Simulation summary

rock-salt SiC (space group Fm-3m), (001) surface, 4.1 Å film
functional: DFT-LDA
electronic DOS in a window of about ±0.2 eV centered on the Fermi energy: 0.500 states/eV per atom